Computed values

Task: estimate the hybrid DFT (HSE06) result for Al_Ga in zinc-blende GaAs (Δμ_i = 0 for all elements, relative to the elemental phases) (remark: not checked against measurements).
Answer: energy of defect formation with the Fermi level at the gap centre -0.30 eV, q minimizing the formation energy E_f(q) at E_F = E_g/2 above the VBM 0.00 e and defect formation energy at the valence band maximum (q = 0) -0.30 eV

Q: What does rev-vdW-DF2 give for the WOCl4* + Si* -> WOCl3* + SiCl* step on the Si-terminated tetragonal WSi2(112) slab (remark: the saddle has no imaginary mode on a rigid slab; the barrier may be far too high, as the path may not begin at the reactant's lowest pose)?
A: The transition-state W–Cl bond length for the bond being broken is 2.50 angstrom, the Cl-Si bond length in the transition state (forming bond) is 2.37 angstrom, the Bader charge on the adsorbate in the transition state (net) is -1.38 e and the change in forward activation energy on including zero-point energy is -0.01 eV.

Q: What does RPBE on r2SCAN geometries give for the ISF lying in the (111) plane of Ru in Fm-3m, cubic?
A: The fault energy per unit area is -535 mJ/m².

Q: What does hybrid DFT (HSE06) give for C_i in baddeleyite-type HfO2 (charge +3, spin 1/2, about C1 symmetry, nucleus: O with 4 Hf at 2.10 to 2.29 Å, 2.44 Å from the atom with the most spin) (remark: this charge is never the stable one)?
A: The ¹⁷O principal hyperfine coupling constant (smallest in magnitude) is -15.8 MHz, the oxygen-17 hyperfine interaction tensor eigenvalue with the middle absolute value is -15.8 MHz, the ¹⁷O principal hyperfine coupling constant (largest in magnitude) is -35.9 MHz and the core contribution to the ¹⁷O Fermi contact term is 4.95 MHz.

Task: estimate the DFT (r2SCAN) result for Ti on Si's site in diamond cubic Si in Fd-3m (net spin 0 μB at charge 0 and 1 μB at charge -1) (remark: one charge would lose its carrier to a band).
Answer: offset ΔQ of the potential energy curve minima for charge states 0 and -1 0.54 amu^½ Å and largest shift in atomic position between the relaxed 0 and -1 charge states 0.02 angstrom

Task: estimate the rev-vdW-DF2 result for an ordered monolayer of the carboxylic acid C11H5F17O2 (R-COOH → RCOO* + ½ H2, R = 1H,1H,2H,2H-perfluorodecyl) on clean (100) facet of TiN (coverage 3.74 molecules nm⁻², 2 per surface cell) (remark: this kind of calculation missed its lab check).
Answer: monolayer thickness (top atom of the uncoated surface to top atom of the molecules, excluding H) 15.3 angstrom

Q: What does PBE0-D3(BJ)//ωB97X-D3(BJ) give for the gas-phase oxidative addition Ni(PF3)3 + HI → NiHI(PF3)3 (remark: the same calculation in ωB97M-V missed its lab check on activation energies)?
A: The 298 K enthalpy of the transition structure for elementary step 2 of 2 on the singlet PES relative to infinitely separated reactants is -68.7 kJ mol⁻¹.

Task: estimate the r2SCAN (VASP) result for phosphorus substituting for carbon at a double Shockley-type stacking fault on (0001), (6,2) in Zhdanov notation, in SiC in P63mc, hexagonal (4H, Zhdanov sequence towards the Si face, q = +1).
Answer: Q_Bader(P), site nearest the fault plane -2.0 e, minimum P–Si separation for the site nearest the fault plane 2.139 angstrom, P off-site displacement (site nearest the fault plane) 0.01 angstrom, QTAIM charge of P at a site remote from the fault -2.1 e, distance from P to its nearest Si neighbor in the bulk-like region far from the fault 2.143 angstrom and P off-site displacement (far from the fault plane) 0.03 angstrom